Compound	Case	Method	Electron affinity χ [eV]
ordered Sn$_{0.5}$Ge$_{0.5}$S	two-dimensional (2D) nanosheet, uniaxial strain ε$_{yy}$ = -1.5%, y in-plane and ⊥ shortest lattice vector	HSE06@PBE	3.54